Computed values

Task: estimate the HSE06 hybrid DFT result for a cobalt dopant on a tin site in tetragonal rutile SnO₂ (charge -1, spin 2, about D2h symmetry, nucleus: O with 3 Sn at 2.06 to 2.07 Å, 4.65 Å from the atom with the most spin, mean of 2 alike).
Answer: net p spin on the atom (in its PAW sphere) 0.007 electrons